DFT results

Formula & Space group & Case & Method & m_Ca at the TS [μB] & Saddle-point relaxation volume [Å^3] & Closest Ca-Zr contact in the saddle-point configuration [Å] \\
\hline
Zr & P63/mmc & Ca migration by the vacancy mechanism, on Zr's site, paired with a vacancy of Zr & r2SCAN & 0 & -3.6 & 3.19 \\